Simulation summary

LaPd6Si4 (P-6m2), Ga substituting for Si (9-fold site), 1 in 12 | PET-OMat-S (machine-learned potential) | substitution energy E_sub 0.10 eV
huanzalaite (MgWO₄), Cu-on-Mg substitution, 1 out of 4 | r2SCAN+D3(BJ)-ATM | substitution energy E_sub 5.41 eV
NiBF₅ (C2/c), O-on-F substitution (site 1 of 3), 1 out of 20 | r2SCAN+rVV10 (remark: not the ground state) | substitution energy E_sub 2.87 eV
La6IrCo (R-3), Pd substituting for Co, 1 in 4 | HSE06 hybrid DFT | substitution energy E_sub -1.78 eV
L12 Pt3Ag (Pm-3m), Mg substituting for Pt, 1 in 24 | HSE06 hybrid DFT (remark: doubtful) | substitution energy E_sub -2.03 eV
In₅GaSe₆ (P3m1), Al-on-In substitution (site 2 of 5), 1 out of 20 | r2SCAN+rVV10 | substitution energy E_sub -0.38 eV
LaRhP (I4₁md), Ba-on-La substitution, 1 out of 10 | HSE06 hybrid DFT | substitution energy E_sub 1.85 eV
C15 TiCo₂ (Fd3̄m), Cu-on-Co substitution, 1 out of 16 | r2SCAN+rVV10 | substitution energy E_sub 0.36 eV
In₆Se₅S (P3m1), P-on-S substitution, 1 out of 4 | r2SCAN+rVV10 | substitution energy E_sub 1.97 eV
Zr₃Au₃Cu₂ (P6̄2m), Hf-on-Zr substitution, 1 out of 9 | PET-OMAD-S (machine-learned potential) | substitution energy E_sub 0.06 eV
Cd₂ZnSe₃ (P3m1), Ga-on-Cd substitution (site 2 of 2), 1 out of 8 | r2SCAN meta-GGA | substitution energy E_sub 1.07 eV
cubic Laves phase TaCo₂, La-on-Ta substitution, 1 out of 8 | BLYP (remark: doubtful: it includes the strain energy of another functional's geometry) | substitution energy E_sub 1.88 eV